Calculated properties

Compound & System & Theory & Remark & ΔBE(O 1s) relative to the O mean in the defect-free film [eV] \\
\hline
a-InGaZnO4 & O atom (neighbours Zn at 1.95 Å (which has 5 O), In at 2.10 Å (6 O), In at 2.10 Å (5 O); H at 2.25 Å; 2.25 Å from the defect) at an O vacancy holding one H (charge -1; as H on metal; the missing O was bonded to 3 In and 1 Zn; nearest metals Zn at 1.6 Å, In at 1.9 Å, In at 2.4 Å, In at 2.4 Å and Ga at 3.5 Å) & HSE06 ΔSCF on r²SCAN geometries & not checked against measurements; a learned potential made the glass; metals trap two of the electrons, and in HSE06 such forms are almost never as stable as charge +1; without the cell's charged background, about 0.2 eV higher per unit of positive charge & -0.95 \\